[hybrid DFT (HSE06)] Ba2SH2 [#164], As_S, 1 in 6: total magnetization of the cell = 1 Bohr magnetons
[BEEF-vdW] (11-20) Y3PS2 surface [#164], 7.8 Å film (remark: doubtful: it includes the strain energy of another functional's geometry): surface energy γ = 1.27 J/m^2